compound, case, method, "shortest C–Co distance between the molecule and the surface (C in the molecule, Co in the surface) [angstrom]", "shortest Ru–Co distance between the molecule and the surface (Ru in the molecule, Co in the surface) [angstrom]", "shortest O–Co distance between the molecule and the surface (O in the molecule, Co in the surface) [angstrom]", maximum fractional increase in the molecule's Ru-C bond length upon adsorption [%], adsorbate net charge from Bader analysis [e]
clean Co(0001), "tricarbonyl(2,3-dimethylbutadiene)ruthenium adsorbed, slab cell with a surface area of 0.84 nm²", r²SCAN+rVV10, 1.86, 2.58, 2.15, 13, -1.45